Simulation summary

Q: What does transition-state theory with Eckart tunneling on PBE0-D3(BJ)//ωB97X-D3(BJ) give for the gas-phase addition of CH3OH to RuOF4 to form Ru(CH3O)(OH)F4 (remark: not checked against measurements; spin-contaminated; needs a change of spin, so may be far slower; may be far slower at low pressure)?
A: The base-10 logarithm of the bimolecular rate constant in cm³ molecule⁻¹ s⁻¹ for the triplet path at 100 °C in the high-pressure limit is -23.2, the base-10 logarithm of the bimolecular rate constant in cm³ molecule⁻¹ s⁻¹ for the triplet path at 200 °C in the high-pressure limit is -21.1, the base-10 logarithm of the bimolecular rate constant in cm³ molecule⁻¹ s⁻¹ for the triplet path at 300 °C in the high-pressure limit is -19.7 and the base-10 logarithm of the bimolecular rate constant in cm³ molecule⁻¹ s⁻¹ for the triplet path at 400 °C in the high-pressure limit is -18.7.

Task: estimate the transition-state theory with Eckart tunneling on ωB97M-V//ωB97X-D3(BJ) result for the gas-phase reaction Al(CH3CH(CH3)O)(CH3)2 + Si(OCH3)(OSiH3)3 → Al(OSi(OSiH3)3)(CH3)2 + CH3CH(CH3)OCH3 (second reactant: a molecular model of a methoxy group; surface modeled: silica) (remark: not checked against measurements).
Answer: log10 of the bimolecular rate constant in cm³/(molecule·s) at 100 °C (high-pressure limit) -35.3, log10 of the bimolecular rate constant in cm³/(molecule·s) at 200 °C (high-pressure limit) -31.6, log10 of the bimolecular rate constant in cm³/(molecule·s) at 300 °C (high-pressure limit) -29.2 and log10 of the bimolecular rate constant in cm³/(molecule·s) at 400 °C (high-pressure limit) -27.4

Q: What does transition-state theory with Eckart tunneling on CCSD(T)//ωB97X-D3(BJ) give for the gas-phase oxidative addition Rh(C2H4)Cp + H2 → RhH2(C2H4)Cp (remark: the same calculation in ωB97M-V missed its lab check on rates; in ωB97M-V at 300 °C it's limited by collisions, so only an upper bound; overstated, as the saddle lies below the reactants; may be far slower at low pressure; its basis overbinds saddles with such heavy atoms, so the barrier is probably too low)?
A: The log10 of the bimolecular rate constant in cm³/(molecule·s) at 100 °C (high-pressure limit) is -8.8, the log10 of the bimolecular rate constant in cm³/(molecule·s) at 200 °C (high-pressure limit) is -8.8, the log10 of the bimolecular rate constant in cm³/(molecule·s) at 300 °C (high-pressure limit) is -8.7 and the log10 of the bimolecular rate constant in cm³/(molecule·s) at 400 °C (high-pressure limit) is -8.7.

Q: What does transition-state theory with Eckart tunneling on ωB97M-V//ωB97X-D3(BJ) give for the gas-phase conversion of Zn(C2H5)2 to Zn(SiCl3)(C2H5) via silylation by SiHCl3 with release of C2H6 (remark: not checked against measurements)?
A: The log10 of the bimolecular rate constant in cm³/(molecule·s) at 100 °C (high-pressure limit) is -34.3, the log10 of the bimolecular rate constant in cm³/(molecule·s) at 200 °C (high-pressure limit) is -30.4, the log10 of the bimolecular rate constant in cm³/(molecule·s) at 300 °C (high-pressure limit) is -27.7 and the log10 of the bimolecular rate constant in cm³/(molecule·s) at 400 °C (high-pressure limit) is -25.8.

Task: estimate the transition-state theory with Eckart tunneling on ωB97M-V//ωB97X-D3(BJ) result for the gas-phase reaction HfCpCl3 + Si(NH2)(OSiH3)3 → Hf(NH2)CpCl2 + SiCl(OSiH3)3 (second reactant: a molecular model of an amino group on oxide; surface modeled: silicon oxynitride) (remark: not checked against measurements; another of the model's groups binds in the highest saddle, which may lie too low).
Answer: log10 of the bimolecular rate constant in cm³/(molecule·s) at 100 °C (high-pressure limit) -23.1, log10 of the bimolecular rate constant in cm³/(molecule·s) at 200 °C (high-pressure limit) -22.4, log10 of the bimolecular rate constant in cm³/(molecule·s) at 300 °C (high-pressure limit) -21.8 and log10 of the bimolecular rate constant in cm³/(molecule·s) at 400 °C (high-pressure limit) -21.4

Task: estimate the transition-state theory with Eckart tunneling on r2SCAN-D4//ωB97X-D3(BJ) result for the gas-phase proton-transfer reaction SiCl(CH3)3 + N2H4 → SiCl(CH3)2(NHNH2) + CH4 (remark: the same calculation in ωB97M-V missed its lab check on rates).
Answer: log10 of the bimolecular rate constant in cm³/(molecule·s) at 100 °C (high-pressure limit) -42.3, log10 of the bimolecular rate constant in cm³/(molecule·s) at 200 °C (high-pressure limit) -36.6, log10 of the bimolecular rate constant in cm³/(molecule·s) at 300 °C (high-pressure limit) -32.8 and log10 of the bimolecular rate constant in cm³/(molecule·s) at 400 °C (high-pressure limit) -30.0

Q: What does transition-state theory with Eckart tunneling on ωB97M-V//ωB97X-D3(BJ) give for the gas-phase ligand exchange Cu(acac)2 + SiH2Cl2 → Cu(acac)Cl + SiH2ClOC(CH3)(CHC(CH3)(O)) (acac: acetylacetonate) (remark: not checked against measurements)?
A: The log10 of the bimolecular rate constant in cm³/(molecule·s) at 100 °C (high-pressure limit) is -23.1, the log10 of the bimolecular rate constant in cm³/(molecule·s) at 200 °C (high-pressure limit) is -21.6, the log10 of the bimolecular rate constant in cm³/(molecule·s) at 300 °C (high-pressure limit) is -20.6 and the log10 of the bimolecular rate constant in cm³/(molecule·s) at 400 °C (high-pressure limit) is -19.9.

Task: estimate the transition-state theory with Eckart tunneling on PBE0-D3(BJ)//ωB97X-D3(BJ) result for the gas-phase reaction Ru(cyclo[CHCHCHCHN])(EtCp) + SiH(NH2)3 → RuH(EtCp) + Si(NH2)3(cyclo[NCHCHCHCH]) (second reactant: a molecular model of a hydride on nitride; surface modeled: silicon nitride) (remark: not checked against measurements; in ωB97M-V at 300 °C it's limited by the products' separation, so only an upper bound; another of the model's groups binds in the highest saddle, which may lie too low).
Answer: log10 of the bimolecular rate constant in cm³/(molecule·s) at 100 °C (high-pressure limit) -34.7, log10 of the bimolecular rate constant in cm³/(molecule·s) at 200 °C (high-pressure limit) -29.1, log10 of the bimolecular rate constant in cm³/(molecule·s) at 300 °C (high-pressure limit) -25.4 and log10 of the bimolecular rate constant in cm³/(molecule·s) at 400 °C (high-pressure limit) -22.8

Task: estimate the transition-state theory with Eckart tunneling on ωB97M-V//ωB97X-D3(BJ) result for PtCl2(CO)2 + CH3OH → PtH(CH3O)Cl2(CO)2 (gas phase, oxidative addition) (remark: this method missed its lab check on rates; may be far slower at low pressure).
Answer: log10 of the bimolecular rate constant in cm³/(molecule·s) at 100 °C (high-pressure limit) -51.1, log10 of the bimolecular rate constant in cm³/(molecule·s) at 200 °C (high-pressure limit) -43.4, log10 of the bimolecular rate constant in cm³/(molecule·s) at 300 °C (high-pressure limit) -38.3 and log10 of the bimolecular rate constant in cm³/(molecule·s) at 400 °C (high-pressure limit) -34.7

Task: estimate the transition-state theory with Eckart tunneling on CCSD(T)//ωB97X-D3(BJ) result for the vapor-phase ligand metathesis of SiF4 with SiH3N(CH3)2 giving SiF3N(CH3)2 and SiH3F (remark: not checked against measurements).
Answer: log10 of the bimolecular rate constant in cm³/(molecule·s) at 100 °C (high-pressure limit) -22.4, log10 of the bimolecular rate constant in cm³/(molecule·s) at 200 °C (high-pressure limit) -20.9, log10 of the bimolecular rate constant in cm³/(molecule·s) at 300 °C (high-pressure limit) -19.9 and log10 of the bimolecular rate constant in cm³/(molecule·s) at 400 °C (high-pressure limit) -19.1

Q: What does transition-state theory with Eckart tunneling on ωB97M-V//ωB97X-D3(BJ) give for the gas-phase ligand exchange SiCl4 + SiH4 → SiHCl3 + SiH3Cl (remark: not checked against measurements)?
A: The log10 of the bimolecular rate constant in cm³/(molecule·s) at 100 °C (high-pressure limit) is -39.5, the log10 of the bimolecular rate constant in cm³/(molecule·s) at 200 °C (high-pressure limit) is -33.8, the log10 of the bimolecular rate constant in cm³/(molecule·s) at 300 °C (high-pressure limit) is -30.1 and the log10 of the bimolecular rate constant in cm³/(molecule·s) at 400 °C (high-pressure limit) is -27.5.

Task: estimate the transition-state theory with Eckart tunneling on r2SCAN-D4//ωB97X-D3(BJ) result for the gas-phase ligand exchange Rh(cod)Cp + AlH3 → RhH(cod) + AlH2Cp (cod: 1,5-cyclooctadiene) (remark: not checked against measurements; in ωB97M-V at 300 °C it's limited by the products' separation, so only an upper bound; one step's saddle wasn't found in DFT).
Answer: log10 of the bimolecular rate constant in cm³/(molecule·s) at 100 °C (high-pressure limit) -23.6, log10 of the bimolecular rate constant in cm³/(molecule·s) at 200 °C (high-pressure limit) -20.1, log10 of the bimolecular rate constant in cm³/(molecule·s) at 300 °C (high-pressure limit) -17.8 and log10 of the bimolecular rate constant in cm³/(molecule·s) at 400 °C (high-pressure limit) -16.1

Task: estimate the transition-state theory with Eckart tunneling on PW6B95-D3(BJ)//ωB97X-D3(BJ) result for gas-phase abstraction from RuCl2(CO)3 by atomic hydrogen to form RuCl(CO)3 and HCl (remark: not checked against measurements; in ωB97M-V at 300 °C it's limited by collisions, so only an upper bound; overstated, as the saddle lies below the reactants).
Answer: log10 of the bimolecular rate constant in cm³/(molecule·s) at 100 °C (high-pressure limit) -8.7, log10 of the bimolecular rate constant in cm³/(molecule·s) at 200 °C (high-pressure limit) -8.6, log10 of the bimolecular rate constant in cm³/(molecule·s) at 300 °C (high-pressure limit) -8.6 and log10 of the bimolecular rate constant in cm³/(molecule·s) at 400 °C (high-pressure limit) -8.5

Q: What does transition-state theory with Eckart tunneling on ωB97M-V//ωB97X-D3(BJ) give for the gas-phase reaction MoO2Br2 + B(OH)(OSiH3)2 → MoO(OB(OSiH3)2)(OH)Br2 (second reactant: a molecular model of boron's hydroxyl; surface modeled: silica) (remark: not checked against measurements; part of the path wasn't followed, so the barrier may be higher)?
A: The log10 of the bimolecular rate constant in cm³/(molecule·s) at 100 °C (high-pressure limit) is -27.8, the log10 of the bimolecular rate constant in cm³/(molecule·s) at 200 °C (high-pressure limit) is -25.4, the log10 of the bimolecular rate constant in cm³/(molecule·s) at 300 °C (high-pressure limit) is -23.8 and the log10 of the bimolecular rate constant in cm³/(molecule·s) at 400 °C (high-pressure limit) is -22.7.

Task: estimate the transition-state theory with Eckart tunneling on PW6B95-D3(BJ)//ωB97X-D3(BJ) result for the gas-phase reaction Hf(CH3)2Cp2 + cyclo[CH2SiH2CH2SiH2] → Hf(CH2SiH2CH2SiH2(cyclo[CHCHCHCHCH]))(CH3)2Cp (second reactant: a molecular model of a carbosilane ring of two Si; surface modeled: a low-k organosilicate) (remark: not checked against measurements; another of the model's groups binds in the highest saddle, which may lie too low; part of the path wasn't followed, so the barrier may be higher).
Answer: log10 of the bimolecular rate constant in cm³/(molecule·s) at 100 °C (high-pressure limit) -43.4, log10 of the bimolecular rate constant in cm³/(molecule·s) at 200 °C (high-pressure limit) -37.7, log10 of the bimolecular rate constant in cm³/(molecule·s) at 300 °C (high-pressure limit) -33.9 and log10 of the bimolecular rate constant in cm³/(molecule·s) at 400 °C (high-pressure limit) -31.2

Task: estimate the transition-state theory with Eckart tunneling on PBE0-D3(BJ)//ωB97X-D3(BJ) result for the vapor-phase ligand metathesis of RhH(CO)4 with SiH2Cl2 giving RhCl(CO)4 and SiH3Cl (remark: not checked against measurements; part of the path wasn't followed, so the barrier may be higher).
Answer: log10 of the bimolecular rate constant in cm³/(molecule·s) at 100 °C (high-pressure limit) -34.7, log10 of the bimolecular rate constant in cm³/(molecule·s) at 200 °C (high-pressure limit) -30.4, log10 of the bimolecular rate constant in cm³/(molecule·s) at 300 °C (high-pressure limit) -27.6 and log10 of the bimolecular rate constant in cm³/(molecule·s) at 400 °C (high-pressure limit) -25.6

Task: estimate the transition-state theory with Eckart tunneling on r2SCAN-D4//ωB97X-D3(BJ) result for the gas-phase protolysis IrCp(CO)2 + N2H4 → Ir(NH2NH)(CO)2 + CpH (remark: the same calculation in ωB97M-V missed its lab check on rates).
Answer: log10 of the bimolecular rate constant in cm³/(molecule·s) at 100 °C (high-pressure limit) -25.7, log10 of the bimolecular rate constant in cm³/(molecule·s) at 200 °C (high-pressure limit) -23.3, log10 of the bimolecular rate constant in cm³/(molecule·s) at 300 °C (high-pressure limit) -21.7 and log10 of the bimolecular rate constant in cm³/(molecule·s) at 400 °C (high-pressure limit) -20.6

Q: What does transition-state theory with Eckart tunneling on PBE0-D3(BJ)//ωB97X-D3(BJ) give for the vapor-phase ligand metathesis of In(CH3)3 with Si2H6 giving InH(CH3)2 and CH3SiH2SiH3 (remark: not checked against measurements)?
A: The log10 of the bimolecular rate constant in cm³/(molecule·s) at 100 °C (high-pressure limit) is -30.5, the log10 of the bimolecular rate constant in cm³/(molecule·s) at 200 °C (high-pressure limit) is -27.3, the log10 of the bimolecular rate constant in cm³/(molecule·s) at 300 °C (high-pressure limit) is -25.1 and the log10 of the bimolecular rate constant in cm³/(molecule·s) at 400 °C (high-pressure limit) is -23.6.

Q: What does transition-state theory with Eckart tunneling on CCSD(T)//ωB97X-D3(BJ) give for Co(CH2CHCH2)(CO)2 + SiH4 → CoH(CH2CHCH2)(SiH3)(CO)2 (gas phase, oxidative addition) (remark: the same calculation in ωB97M-V missed its lab check on rates; a large T1 diagnostic; part of the path wasn't followed, so the barrier may be higher; overstated, as the saddle lies below the reactants; may be far slower at low pressure; its basis overbinds saddles with such heavy atoms, so the barrier is probably too low)?
A: The log10 of the bimolecular rate constant in cm³/(molecule·s) at 100 °C (high-pressure limit) is -10.5, the log10 of the bimolecular rate constant in cm³/(molecule·s) at 200 °C (high-pressure limit) is -11.2, the log10 of the bimolecular rate constant in cm³/(molecule·s) at 300 °C (high-pressure limit) is -11.6 and the log10 of the bimolecular rate constant in cm³/(molecule·s) at 400 °C (high-pressure limit) is -11.8.

Task: estimate the transition-state theory with Eckart tunneling on PBE0-D3(BJ)//ωB97X-D3(BJ) result for the vapor-phase ligand metathesis of MoO2F2 with AlH3 giving MoH(O)2F and AlH2F (remark: not checked against measurements; in ωB97M-V at 300 °C it's limited by collisions, so only an upper bound; overstated, as the saddle lies below the reactants; the pair may be trapped as a complex; a second search found a slower path, over a saddle).
Answer: log10 of the bimolecular rate constant in cm³/(molecule·s) at 100 °C (high-pressure limit) -9.4, log10 of the bimolecular rate constant in cm³/(molecule·s) at 200 °C (high-pressure limit) -9.3, log10 of the bimolecular rate constant in cm³/(molecule·s) at 300 °C (high-pressure limit) -9.3 and log10 of the bimolecular rate constant in cm³/(molecule·s) at 400 °C (high-pressure limit) -9.2

Task: estimate the transition-state theory with Eckart tunneling on r2SCAN-D4//ωB97X-D3(BJ) result for the gas-phase conversion of ZrCl4 to Zr(SiCl3)Cl3 via silylation by SiHCl3 with release of HCl (remark: not checked against measurements).
Answer: log10 of the bimolecular rate constant in cm³/(molecule·s) at 100 °C (high-pressure limit) -40.2, log10 of the bimolecular rate constant in cm³/(molecule·s) at 200 °C (high-pressure limit) -34.8, log10 of the bimolecular rate constant in cm³/(molecule·s) at 300 °C (high-pressure limit) -31.2 and log10 of the bimolecular rate constant in cm³/(molecule·s) at 400 °C (high-pressure limit) -28.6

Q: What does transition-state theory with Eckart tunneling on r2SCAN-D4//ωB97X-D3(BJ) give for the gas-phase proton-transfer reaction SiHCl3 + HCOOH → SiHCl2OCHO + HCl (remark: the same calculation in ωB97M-V missed its lab check on rates)?
A: The log10 of the bimolecular rate constant in cm³/(molecule·s) at 100 °C (high-pressure limit) is -23.4, the log10 of the bimolecular rate constant in cm³/(molecule·s) at 200 °C (high-pressure limit) is -21.6, the log10 of the bimolecular rate constant in cm³/(molecule·s) at 300 °C (high-pressure limit) is -20.4 and the log10 of the bimolecular rate constant in cm³/(molecule·s) at 400 °C (high-pressure limit) is -19.5.

Q: What does transition-state theory with Eckart tunneling on PBE0-D3(BJ)//ωB97X-D3(BJ) give for the gas-phase metathesis of In(CH3)3 with SiH3N(CH3)2 to form In(N(CH3)2)(CH3)2 and SiH3CH3 (remark: not checked against measurements)?
A: The log10 of the bimolecular rate constant in cm³/(molecule·s) at 100 °C (high-pressure limit) is -25.3, the log10 of the bimolecular rate constant in cm³/(molecule·s) at 200 °C (high-pressure limit) is -23.5, the log10 of the bimolecular rate constant in cm³/(molecule·s) at 300 °C (high-pressure limit) is -22.2 and the log10 of the bimolecular rate constant in cm³/(molecule·s) at 400 °C (high-pressure limit) is -21.3.

Q: What does transition-state theory with Eckart tunneling on PBE0-D3(BJ)//ωB97X-D3(BJ) give for the gas-phase reaction RuCp2 + SiH(OSiH3)3 → RuHCp + Si(OSiH3)3(cyclo[CHCHCHCHCH]) (second reactant: a molecular model of a hydride; surface modeled: silica) (remark: not checked against measurements; in ωB97M-V at 300 °C it's limited by the products' separation, so only an upper bound)?
A: The log10 of the bimolecular rate constant in cm³/(molecule·s) at 100 °C (high-pressure limit) is -53.5, the log10 of the bimolecular rate constant in cm³/(molecule·s) at 200 °C (high-pressure limit) is -43.7, the log10 of the bimolecular rate constant in cm³/(molecule·s) at 300 °C (high-pressure limit) is -37.3 and the log10 of the bimolecular rate constant in cm³/(molecule·s) at 400 °C (high-pressure limit) is -32.8.